Computed values

| compound | space group | theory | result |
|---|---|---|---|
| hexagonal Ir3RuLa2 | P6_3/mmc | DFT-r2SCAN | D(EF) with spin-orbit interaction 0.62 per eV per atom; atomization energy per atom with SOC 6.11 eV atom⁻¹ |
| hexagonal AlGa3U2 | P6_3/mmc | DFT-r2SCAN | D(EF) with spin-orbit interaction 0.42 per eV per atom |
| tetragonal Pt5Ti4Mg | P4/mmm | DFT-r2SCAN | D(EF) with spin-orbit interaction 0.48 per eV per atom; atomization energy per atom with SOC 5.57 eV atom⁻¹ |
| orthorhombic Ga9Pt2Tm3 | Immm | DFT-r2SCAN | D(EF) with spin-orbit interaction 0.27 per eV per atom |